Task: estimate the RPBE//rev-vdW-DF2 result for the bond-breaking step CH4* → CH3* + H* on carbon-precovered molybdenum (321), 5.4 C nm⁻² (1.11 nm² cell) (remark: the layer has a lower arrangement that the search missed; the surface itself rearranges; counts from the reactant's rearranged layer; any barrier to entering the layer is left out).
Answer: transition-state energy relative to the gas-phase reactant 0.38 eV